PET-OMat-S (machine-learned potential) predicts that MgPSe2Br [C2/m] has a Hill shear modulus of 9.61 GPa, a polycrystalline Young's modulus (Hill) of 23.34 GPa, a Voigt-Reuss-Hill Poisson ratio ν_VRH of 0.215, a longitudinal sound velocity vl (polycrystalline) of 2.681 km s⁻¹, a polycrystalline transverse sound velocity of 1.616 km s⁻¹ and a Debye temperature derived from elastic moduli of 178.5 K.

MACE-MPA-0 (machine-learned potential) predicts that MgY2Ag [P4/mmm] has a Hill shear modulus of 26.03 GPa, a polycrystalline Young's modulus (Hill) of 66.54 GPa, a C11 of 77.31 GPa, a C12 of 42.06 GPa, a C13 of 39.30 GPa and a C33 of 59.38 GPa.

PET-MAD-S 1.6 (machine-learned potential) gives ScB2C2 [I4/mcm] a Hill shear modulus of 104.1 GPa, a polycrystalline Young's modulus (Hill) of 261.4 GPa, a C11 of 528.0 GPa, a C12 of 235.2 GPa, a C13 of 21.08 GPa and a C33 of 226.6 GPa.

HSE06+D3(BJ) predicts that BiSbS2Te [P2/m] has a Hill shear modulus of 25.34 GPa, a polycrystalline Young's modulus (Hill) of 63.38 GPa, a highest Gamma-point phonon wavenumber of the calculated cell of 269.6 cm-1 and a Voigt-Reuss-Hill Poisson ratio ν_VRH of 0.251.

MACE-MPA-0 (machine-learned potential) predicts that AgCu2AsO4 [Pmn21] has a Hill shear modulus of 23.44 GPa, a polycrystalline Young's modulus (Hill) of 63.41 GPa, a Voigt-Reuss-Hill Poisson ratio ν_VRH of 0.353, a longitudinal sound velocity vl (polycrystalline) of 4.190 km s⁻¹, a polycrystalline transverse sound velocity of 1.998 km s⁻¹ and a Debye temperature derived from elastic moduli of 283.0 K.

PET-OMAD-S+D3(BJ) (machine-learned potential) predicts that In3Ga2Al2As7 [R3m] has a Hill shear modulus of 29.15 GPa, a polycrystalline Young's modulus (Hill) of 75.95 GPa, a C11 of 108.5 GPa, a C12 of 43.99 GPa, a C13 of 37.30 GPa and a C33 of 123.8 GPa.

MACE-MPA-0 (machine-learned potential) predicts that Ti3Ni2Ga [P4/mmm] has a Hill shear modulus of 36.89 GPa, a polycrystalline Young's modulus (Hill) of 101.0 GPa, a C11 of 150.0 GPa, a C12 of 102.8 GPa, a C13 of 122.1 GPa and a C33 of 172.9 GPa.

PET-OMat-S (machine-learned potential) predicts that BSiAsN4 [R3] has a Hill shear modulus of 75.44 GPa, a polycrystalline Young's modulus (Hill) of 198.5 GPa, a C11 of 368.9 GPa, a C12 of 96.05 GPa, a C13 of 96.56 GPa and a C33 of 303.9 GPa.

PBEsol predicts that SnSi7 [Cmm2] has a Hill shear modulus of 37.45 GPa, a polycrystalline Young's modulus (Hill) of 96.64 GPa, a Voigt-Reuss-Hill Poisson ratio ν_VRH of 0.290, a Vickers hardness (empirical model) of 5.656 GPa, a longitudinal sound velocity vl (polycrystalline) of 6.645 km s⁻¹ and a polycrystalline transverse sound velocity of 3.614 km s⁻¹.

PET-OMAD-S (machine-learned potential) gives Nb3CN2 [I4/mmm] a Hill shear modulus of 150.9 GPa, a polycrystalline Young's modulus (Hill) of 385.5 GPa, a C11 of 486.4 GPa, a C12 of 295.3 GPa, a C13 of 108.3 GPa and a C33 of 605.1 GPa.

PET-MAD-S 1.6 (machine-learned potential) predicts that Cu2Si [Cmcm] has a Hill shear modulus of 30.81 GPa, a polycrystalline Young's modulus (Hill) of 85.81 GPa, an energy relative to the P-62m phase of 18.53 meV/atom, a Voigt-Reuss-Hill Poisson ratio ν_VRH of 0.393, a longitudinal sound velocity vl (polycrystalline) of 4.913 km s⁻¹ and a polycrystalline transverse sound velocity of 2.066 km s⁻¹.

r2SCAN predicts that MgHfO3 [R3c] has a Hill shear modulus of 101.6 GPa, a polycrystalline Young's modulus (Hill) of 256.2 GPa, a C11 of 325.6 GPa, a C12 of 129.3 GPa and a C13 of 105.5 GPa.